{"compound": "AgScTe2", "space_group": "P-421m, tetragonal", "method": "HSE06", "a-axis lattice constant [angstrom]": 6.922, "c-axis length [angstrom]": 4.473, "crystal density [g/cc]": 6.324, "mean NN distance [angstrom]": 2.844}
{"compound": "Co6Rh3Pd", "space_group": "Amm2, orthorhombic", "method": "PBEsol", "crystal density [g/cc]": 10.74, "mean NN distance [angstrom]": 2.485, "a-axis lattice constant [angstrom]": 3.678, "lattice parameter b [angstrom]": 3.680, "c-axis length [angstrom]": 17.56, "mean Rh–neighbor distance (12 nearest neighbors) [angstrom]": 2.628}
{"compound": "Ti2MoB2", "space_group": "P4/mbm", "method": "PET-MAD-S 1.6 (machine-learned potential)", "cell volume per atom [Å^3/atom]": 11.6}
{"compound": "In2NAs", "space_group": "P-4m2", "system": "-2.4% biaxial strain in the (001) plane, other dimensions held", "method": "r²SCAN", "density of states within about 0.2 eV of the Fermi energy [states/eV per atom]": 0.171, "⟨vF⟩ [10⁵ m/s]": 2.999, "elastic strain energy [meV per atom]": 15.59, "half-trace of the in-plane stress tensor (compression negative) [GPa]": -5.106}